Ag2CoGaSc4 (#166), on the lattice of Sc4CoCu2Ga
functional: r2SCAN+rVV10
near-Fermi-level density of states (DOS, window half-width ≈ 0.2 eV): 0.590 states/eV per atom

As3BiY4 (#65)
functional: PBEsol
near-Fermi-level density of states (DOS, window half-width ≈ 0.2 eV): 0.128 states/eV per atom

AuZn3 (#25), on the lattice of AuAg3
functional: PBEsol
near-Fermi-level density of states (DOS, window half-width ≈ 0.2 eV): 0.269 states/eV per atom

Ti5In4Si (P4/mmm)
functional: HSE06
near-Fermi-level density of states (DOS, window half-width ≈ 0.2 eV): 0.372 states/eV per atom

purple gold (Al2Au), -2% uniaxial strain along [110]
functional: r2SCAN
near-Fermi-level density of states (DOS, window half-width ≈ 0.2 eV): 0.292 states/eV per atom
Fermi-surface average of vF: 11.07 10⁵ m/s
strain energy per atom: 2.201 meV/atom
tension-positive uniaxial stress: -2.120 GPa

O2PdRh delafossite, -2.4% uniaxial strain along [0001]
functional: PBEsol
near-Fermi-level density of states (DOS, window half-width ≈ 0.2 eV): 0.163 states/eV per atom
Fermi-surface average of vF: 5.409 10⁵ m/s
strain energy per atom: 6.244 meV/atom
tension-positive uniaxial stress: -6.940 GPa

B2Ga2Ru3 (#65), +3.6% uniaxial strain along [001]
functional: r2SCAN
near-Fermi-level density of states (DOS, window half-width ≈ 0.2 eV): 0.506 states/eV per atom
strain energy per atom: 10.15 meV/atom
tension-positive uniaxial stress: 5.412 GPa

CuMg2 (#123)
functional: vdW-DF2
near-Fermi-level density of states (DOS, window half-width ≈ 0.2 eV): 0.409 states/eV per atom
Fermi-surface average of vF: 9.122 10⁵ m/s
relative total energy (P-3m1 phase taken as zero): -114.7 meV/atom

CuPt5 (#189)
functional: PBEsol
near-Fermi-level density of states (DOS, window half-width ≈ 0.2 eV): 1.587 states/eV per atom
relative total energy (Cmmm phase taken as zero): 88.99 meV/atom

Ag2NbTa3W2 (#25)
functional: optB88-vdW
near-Fermi-level density of states (DOS, window half-width ≈ 0.2 eV): 0.864 states/eV per atom

cubic Laves phase Ni2Sc
functional: r2SCAN+rVV10
near-Fermi-level density of states (DOS, window half-width ≈ 0.2 eV): 0.676 states/eV per atom

Cu5NiV2 (#115)
functional: mBEEF
near-Fermi-level density of states (DOS, window half-width ≈ 0.2 eV): 0.773 states/eV per atom

Ir5Al (P4/mmm)
functional: PBEsol+SOC
near-Fermi-level density of states (DOS, window half-width ≈ 0.2 eV): 1.113 states/eV per atom

NbPt2Co (P4/mmm)
functional: PBEsol
near-Fermi-level density of states (DOS, window half-width ≈ 0.2 eV): 0.427 states/eV per atom
Fermi-surface average of vF: 2.793 10⁵ m/s

V5RuGe2 (P-4m2), -1.6% uniaxial strain along [100]
functional: r2SCAN
near-Fermi-level density of states (DOS, window half-width ≈ 0.2 eV): 0.516 states/eV per atom
strain energy per atom: 3.631 meV/atom
tension-positive uniaxial stress: -5.598 GPa

Ag2Au6Mn (#12), +2.4% biaxial strain in the (100) plane, other dimensions held
functional: r2SCAN
near-Fermi-level density of states (DOS, window half-width ≈ 0.2 eV): 0.285 states/eV per atom
spin polarization ratio near the Fermi energy: 2.33 %
maximum spin magnetic moment on a single atom: 4.471 Bohr magnetons
strain energy per atom: 16.60 meV/atom
average in-plane stress (tensile positive): 5.976 GPa